Simulation summary

[r²SCAN+rVV10 with HSE06 band edges] SbAsTeSe2 (R3m), F on the Te site (remark: further charges may be stable): transition level (-1/+1) above Ev = 0.48 eV, transition level (-1/+1) below Ec = 0.01 eV
[hybrid DFT (HSE06)] h-BN (P63/mmc), interstitial As: transition level (-3/-1) above Ev = 4.62 eV, transition level (-3/-1) below Ec = 0.90 eV
[r²SCAN with HSE06 band edges] CuGa3As2Se2 (P-4m2), Ga-on-Cu antisite defect (remark: further charges may be stable): double donor level (+1/+2) above Ev = 0.94 eV, double donor level (+1/+2) below Ec = 0.03 eV, donor level (0/+1) above Ev = 0.96 eV, donor level (0/+1) below Ec = 0.01 eV
[r²SCAN with HSE06 band edges] Bi6MgO8(SO4)2 (C2), Li on Mg's site: acceptor level (-1/0) above Ev = 0.94 eV, acceptor level (-1/0) below Ec = 3.36 eV
[r²SCAN with HSE06 band edges] Ba2Mg(BO3)2 (R-3m), Dy on the Ba site (remark: 4f levels left out): donor level (0/+1) above Ev = 4.59 eV, donor level (0/+1) below Ec = 2.02 eV, acceptor level (-1/0) above Ev = 5.37 eV, acceptor level (-1/0) below Ec = 1.23 eV, double acceptor level (-2/-1) above Ev = 6.31 eV, double acceptor level (-2/-1) below Ec = 0.29 eV
[r²SCAN with HSE06 band edges] Sr2Bi2O2S3 (C2/m), H in an interstitial position: transition level (-1/+1) above Ev = 1.69 eV, transition level (-1/+1) below Ec = 0.38 eV
[r²SCAN+rVV10 with HSE06 band edges] wurtzite InSb, In-on-Sb antisite defect: acceptor level (-1/0) above Ev = 0.09 eV, acceptor level (-1/0) below Ec = 0.28 eV, double acceptor level (-2/-1) above Ev = 0.35 eV, double acceptor level (-2/-1) below Ec = 0.02 eV
[r²SCAN+rVV10 with HSE06 band edges] Al2Te5 (C2/m), H in an interstitial position: transition level (-1/+1) above Ev = 0.48 eV, transition level (-1/+1) below Ec = 0.95 eV
[DD-RSH-CAM] Li4Ta3NbO12 (R3), W on Nb's site: donor level (0/+1) above Ev = 4.54 eV, donor level (0/+1) below Ec = 1.80 eV, acceptor level (-1/0) above Ev = 4.95 eV, acceptor level (-1/0) below Ec = 1.40 eV
[r²SCAN with HSE06 band edges] Ba2InGaO5 (Imma), Co on the Ga site: donor level (0/+1) above Ev = 0.74 eV, donor level (0/+1) below Ec = 2.17 eV, acceptor level (-1/0) above Ev = 2.21 eV, acceptor level (-1/0) below Ec = 0.69 eV
[hybrid DFT (HSE06)] c-In2O3, complex formed by Mo on the In site and Sn on the In site (remark: at or just beyond a band edge in HSE06): double donor level (+1/+2) above Ev = 2.68 eV, double donor level (+1/+2) below Ec = -0.08 eV
[hybrid DFT (HSE06)] Li2SrGeS4 (I-42m), Co on the Li site: donor level (0/+1) above Ev = 2.02 eV, donor level (0/+1) below Ec = 1.23 eV
[r²SCAN with HSE06 band edges] YAlF6 (Fm-3m), O on the F site: donor level (0/+1) above Ev = 1.86 eV, donor level (0/+1) below Ec = 7.70 eV, acceptor level (-1/0) above Ev = 4.77 eV, acceptor level (-1/0) below Ec = 4.79 eV
[DD-RSH-CAM] SrCuSbOSe2 (P2_1/m), Se monovacancy, Wyckoff 2e, x = 0.12, y = 0.25, z = 0.86 (remark: further charges may be stable): transition level (0/+2) above Ev = 1.09 eV, transition level (0/+2) below Ec = 1.02 eV
[r²SCAN with HSE06 band edges] ZnBeGe2N4 (I-4), Ge vacancy, site 2d at 0 0.5 0.75 (remark: further charges may be stable): transition level (-4/-3) above Ev = 3.32 eV, transition level (-4/-3) below Ec = 0.50 eV
[hybrid DFT (HSE06)] alpha-P3N5 (C2/c), S on N's site, site 4a at 0 0 0: transition level (-1/+1) above Ev = 2.93 eV, transition level (-1/+1) below Ec = 2.13 eV, transition level (-3/-1) above Ev = 3.35 eV, transition level (-3/-1) below Ec = 1.70 eV
[r²SCAN+rVV10 with HSE06 band edges] RbSbS2 (P-1), H in an interstitial position: transition level (-1/+1) above Ev = 1.60 eV, transition level (-1/+1) below Ec = 1.09 eV
[DD-RSH-CAM] arsenopyrite-type RhP2 (P2_1/c), Ge on the P site, Wyckoff 4e, x = 0.34, y = 0.62, z = 0.13: acceptor level (-1/0) above Ev = 0.00 eV, acceptor level (-1/0) below Ec = 0.56 eV
[r²SCAN with HSE06 band edges] MgAl2TiO6 (R3), Ga on the Ti site (remark: further charges may be stable): acceptor level (-1/0) above Ev = 1.50 eV, acceptor level (-1/0) below Ec = 3.74 eV
[hybrid DFT (HSE06)] CaGaO(BO3) (Ccc2), Be on B's site: double donor level (+1/+2) above Ev = 0.84 eV, double donor level (+1/+2) below Ec = 5.02 eV, transition level (-1/+1) above Ev = 1.64 eV, transition level (-1/+1) below Ec = 4.21 eV
[r²SCAN with HSE06 band edges] alpha-NaFeO2-type SrHfN2, Hf monovacancy (remark: further charges may be stable): transition level (+2/+4) above Ev = 0.36 eV, transition level (+2/+4) below Ec = 0.83 eV, transition level (-4/+2) above Ev = 0.86 eV, transition level (-4/+2) below Ec = 0.33 eV
[hybrid DFT (HSE06)] alpha-quartz SiO2, complex formed by F on the O site and Mg on the Si site (remark: F_O–Mg_Si(-3) may not be converged; at or just beyond a band edge in HSE06): transition level (-3/-1) above Ev = 7.81 eV, transition level (-3/-1) below Ec = -0.02 eV
[PBE0] m-HfO2, complex formed by Ca on the Hf site and F on the O site (remark: the host may rearrange around Ca_Hf–F_O(+1)): transition level (-1/+1) above Ev = 1.33 eV
[DFT (r2SCAN)] ordered Hf0.5Zr0.5O2 (Pc), complex formed by F on the O site and Mg on the Hf site, ordered alloy structure (remark: the host may rearrange around F_O–Mg_Hf(+1)): transition level (-1/+1) above Ev = 0.40 eV